manganese pyroantimonate in Fd-3m, neutral vacancy on the O sublattice (V_O), O-rich limit / r2SCAN meta-GGA / defect formation energy 2.93 eV
PdO2 in P-3m1, neutral O vacancy, O-rich / r2SCAN meta-GGA / defect formation energy 1.78 eV
ordered Sc0.25Al0.75N in Cm, neutral vacancy on the N sublattice (V_N), N-rich limit / r2SCAN meta-GGA / defect formation energy 4.50 eV
NaLaFeH6 in F-43m, neutral vacancy on the La sublattice (V_La), La-rich limit / r2SCAN meta-GGA / defect formation energy 6.71 eV